Computed values

1. HgZnMg2SeTe3 (Aem2, #39): MACE-MPA-0 (machine-learned potential) bulk modulus 38 GPa
2. TaMgN2 (110) (P4/mmm, #123), thickness t = 4.4 Å: DFT (PBEsol) density of states within about 0.2 eV of the Fermi level 0.276 states/eV per atom
3. Cd4Se3S (P-43m): DFT (PBE) energy of mixing from CdS and CdSe in the F-43m structure 4.399 meV/atom
4. ordered GaAs0.6Sb0.4 (010) (Cm, #8), thickness t = 8.4 Å: DFT (PBE) ionization energy 4.8 eV
5. In6PAs5 (Pm, #6): r2SCAN meta-GGA volume 28 Å³ per atom
6. ordered Sn0.125Si0.375Ge0.5 (I2_12_12_1, #24), neutral Ge-site vacancy (next to 2 Si and 2 Sn), 32-atom supercell, elemental reference states: AM05 (remark: doubtful: it includes the strain energy of another functional's geometry) formation energy 1.9 eV
7. ordered SnS1.5Se0.5 (Pm, #6), nanosheet, N = 3 layers: PBEsol+D3(BJ) (remark: doubtful) ionization energy 6.1 eV
8. ThCr2Si2-type Pd2BaAs2 (I4/mmm, #139), neutral Ba-site vacancy, 25-atom host supercell: DFT (PBE) mean outward shift of the defect site's first shell of neighbours 0.005 Å, largest shift of a host atom 0.099 Å
9. AlGa2AsSb2 (P3m1, #156): DFT (PBE) (remark: doubtful) elastic constant C44 27.69 GPa, Poisson's ratio (Hill average) 0.290, Vickers hardness (empirical estimate) 3.752 GPa, longitudinal speed of sound in a polycrystal 4.184 km/s, transverse speed of sound in a polycrystal 2.276 km/s, elastic Debye temperature 249.0 K
10. SnPb3I8 (P2/m, #10): PBE+D3 electron effective mass 0.32 electron masses
11. LuInGaAlO6 (Cm): DFT (PBE) mean distance from In to its 4 nearest neighbours 2.114 Å, mean distance from Lu to its 4 nearest neighbours 2.215 Å
12. Bi2Sb2S3Te3 (C2/m), sheet, 2 layers: HSE06@PBE theoretical band gap 0.9 eV
13. α-quartz silicon(IV) oxide (P3_121, #152), neutral Si-site vacancy, O-rich case, periodic cell with 27 atoms: DFT (PBEsol) formation energy 7.7 eV
14. SnGe2 (P3m1, #156), B-for-Ge substitution (next to 4 Ge), sublattice concentration 1/16: DFT (PBEsol) substitution energy 1.4 eV
15. Al5Ni2PtRu2 (110) (P4/mmm, #123), thickness t = 8.5 Å: r2SCAN meta-GGA density of states within about 0.2 eV of the Fermi level 0.436 states/eV per atom
16. ReMoSe4 (Cm, #8): DFT (PBE) density of states within about 0.2 eV of the Fermi level 0.409 states/eV per atom